First-principles data

1. amorphous-state HfF$_4$, ligand transfer F* + Al(CH3)3 → CH3* + AlF(CH3)2, which hands CH3 to a top Hf atom (originally bonded to 6 F), 1.39 nm² supercell: HSE06-D3(BJ)//r²SCAN+rVV10 (remark: not checked against measurements; one site of one small amorphous model) E$_{ads}$ before reaction (negative = bound) -1.44 eV, energy change of reaction, separated reactants to products after desorption 0.15 eV, reaction energy from the separated reactants to the adsorbed products, before desorption -1.61 eV, desorption energy (E$_{des}$) of the gas-phase product 1.76 eV
2. wurtzite-structure AlN with 16.7% of its cation sites occupied by In, (0001) film, +2% biaxial strain, one Al$_{40}$In$_8$N$_{48}$ SQS, lowest-barrier unconstrained switching path found, 48 f.u.: HSE06 on r²SCAN+rVV10 geometries (remark: not checked against measurements) activation barrier for ferroelectric switching 81.9 meV per formula unit
3. orthorhombic ScPtGa in Pnma, relaxed using the r2SCAN functional, b the shortest axis and c the longest: PBEsol product of bulk resistivity and electron mean free path for current along a, with constant mean free path 9.47 ×10⁻¹⁶ Ω m², product of bulk resistivity and electron mean free path for current along b, with constant mean free path 13.1 ×10⁻¹⁶ Ω m², ρ₀λ product along c (constant mean free path approximation) 23.3 ×10⁻¹⁶ Ω m², ρ·λ (constant-MFP model, with ρ taken as 3/Tr σ) 13.4 ×10⁻¹⁶ Ω m²
4. hydroxylated α-Al$_2$O$_3$(0001) with 15.3 bridging OH/nm², after adsorption of 1.5 HF/nm², removal of one surface atom as H2O(g), 1.37 nm² supercell: RPBE//r²SCAN+rVV10 (remark: not checked against measurements; a rebuilt layer, which a real surface needn't reach; an upper bound) removal energy of the most easily removed site found, with surface species providing any ligands 0.29 eV